crystal; symmetry; theory; d_NN(Ge–Ge) [Å]; closest Mn–Ge contact distance [Å]; closest La–Ge contact distance [Å]
LaMn6Ge6; Immm, No. 71; r²SCAN; 2.43; 2.54; 2.88